First-principles data

1. Ti4O5 (I4/m): r2SCAN+U largest atomic moment 0.88 μB, magnetisation 0.00 T, lead of parallel spins over the best other order -256.1 meV per magnetic atom
2. K2BaNi3O6 (P-1): r2SCAN+U largest atomic moment 1.60 μB, magnetisation 0.00 T, lead of parallel spins over the best other order -13 meV per magnetic atom
3. CuNiMn2O6 (P1): r2SCAN+U largest atomic moment 2.60 μB, magnetisation 0.37 T, lead of parallel spins over the best other order -61 meV per magnetic atom
4. Fe2AlSi3 (P2_1/c): r²SCAN largest atomic moment 1.44 μB, magnetisation 0.00 T, lead of parallel spins over the best other order -33 meV per magnetic atom
5. ZnCoS2 (Pmc21): r2SCAN+rVV10 largest atomic moment 2.25 μB, magnetisation 0.00 T, lead of parallel spins over the best other order -118 meV per magnetic atom
6. pyroxmangite (manganese(II) metasilicate): r2SCAN+U (remark: the magnetic order is undecided) largest atomic moment 4.26 μB, magnetisation 0.00 T, lead of parallel spins over the best other order -7 meV per magnetic atom
7. ZnMnS2 (P-4m2): r2SCAN+rVV10 largest atomic moment 4.09 μB, magnetisation 0.00 T, lead of parallel spins over the best other order -136 meV per magnetic atom
8. CuTiO3 (copper(II) titanate) (Cm): r2SCAN+U largest atomic moment 0.69 μB, magnetisation 0.00 T, lead of parallel spins over the best other order -1 meV per magnetic atom
9. CuPt2TiO7 (P-1): HSE (remark: the magnetic order is undecided) largest atomic moment 0.75 μB, magnetisation 0.00 T, lead of parallel spins over the best other order 0.0 meV per magnetic atom
10. Mg2MnAu3Sb3 (P2_1/c): r²SCAN largest atomic moment 4.33 μB, magnetisation 0.00 T, size of the spin polarisation at Fermi level 0.00 %, lead of parallel spins over the best other order -12 meV per magnetic atom
11. Sr3CaMn2O8 (P4mm): r2SCAN+U largest atomic moment 2.53 μB, magnetisation 0.00 T, lead of parallel spins over the best other order -59 meV per magnetic atom
12. Sr3Cr2Si3O12 (Ia-3d): r2SCAN+U largest atomic moment 2.48 μB, magnetisation 0.00 T, lead of parallel spins over the best other order -1 meV per magnetic atom
13. VO2 (vanadium(IV) oxide) (P4_2nm): r²SCAN largest atomic moment 0.85 μB, magnetisation 0.40 T, size of the spin polarisation at Fermi level 100 %, lead of parallel spins over the best other order 74 meV per magnetic atom
14. Li2CaAs (R3m): r²SCAN largest atomic moment 0.10 μB, magnetisation 0.00 T
15. brownmillerite-type Ca2Co2O5 (Pnma): r2SCAN+U+rVV10 largest atomic moment 2.77 μB, size of the spin polarisation at Fermi level 80 %
16. Fe3Pd2 (I4/mmm): r²SCAN (remark: the magnetic order is undecided) largest atomic moment 3.17 μB, magnetisation 0.00 T, size of the spin polarisation at Fermi level 0.00 %, lead of parallel spins over the best other order -1 meV per magnetic atom
17. infinite-layer CaCuO2: r2SCAN+U largest atomic moment 0.55 μB, magnetisation 0.00 T [experimental value: ordered moment 0.51 μB (for Cu)]
18. Ni2(SeO3)Cl2 (Pnma): r2SCAN+U largest atomic moment 1.67 μB, magnetisation 0.00 T, lead of parallel spins over the best other order -11 meV per magnetic atom
19. Ti2VO6 (P4_2/mnm): r2SCAN+rVV10 largest atomic moment 0.77 μB, magnetisation 0.00 T, lead of parallel spins over the best other order -3 meV per magnetic atom
20. YMn2H (C2): r²SCAN largest atomic moment 3.01 μB, magnetisation 0.00 T, lead of parallel spins over the best other order -286 meV per magnetic atom
21. MnOs8Cu (P-3m1): r²SCAN largest atomic moment 3.62 μB, magnetisation 0.00 T, size of the spin polarisation at Fermi level 0.00 %, lead of parallel spins over the best other order -248 meV per magnetic atom
22. GdYH2O2 (P4/nmm): r²SCAN largest atomic moment 6.86 μB, magnetisation 0.00 T, lead of parallel spins over the best other order -3 meV per magnetic atom
23. TiTa (P4/nmm): r²SCAN largest atomic moment 0.84 μB, magnetisation 0.00 T, size of the spin polarisation at Fermi level 0.00 %, lead of parallel spins over the best other order -20 meV per magnetic atom
24. alpha-manganese(II) selenide: r²SCAN largest atomic moment 4.37 μB, magnetisation 0.00 T, lead of parallel spins over the best other order -94 meV per magnetic atom
25. K6AlVO6 (Cm): r2SCAN+U (remark: the magnetic order is undecided) largest atomic moment 1.32 μB, magnetisation 0.09 T, lead of parallel spins over the best other order 0.0 meV per magnetic atom
26. TaV2S6 (P2_1/m): r2SCAN+rVV10 largest atomic moment 1.32 μB, magnetisation 0.21 T, size of the spin polarisation at Fermi level 100 %
27. LiNbZn6 (Fm-3m): r²SCAN (remark: the magnetic order is undecided) largest atomic moment 0.19 μB, magnetisation 0.03 T, size of the spin polarisation at Fermi level 31 %, lead of parallel spins over the best other order 1.5 meV per magnetic atom
28. VMoMn2Si2 (P-62m): r²SCAN largest atomic moment 2.74 μB, magnetisation 0.00 T, size of the spin polarisation at Fermi level 0.00 %
29. Mo3O6F2 (P2/m): r²SCAN largest atomic moment 0.47 μB, magnetisation 0.06 T, size of the spin polarisation at Fermi level 26 %
30. Ba8Bi7NiO24 (R-3): r²SCAN largest atomic moment 1.54 μB, magnetisation 0.00 T, size of the spin polarisation at Fermi level 0.00 %, lead of parallel spins over the best other order -5 meV per magnetic atom
31. NiPd3O4 (Pmna): r2SCAN+U largest atomic moment 1.59 μB, magnetisation 0.00 T, lead of parallel spins over the best other order -8 meV per magnetic atom
32. Fe2Cr3O12 (R-3): r2SCAN+U largest atomic moment 3.98 μB, magnetisation 0.00 T, lead of parallel spins over the best other order -8 meV per magnetic atom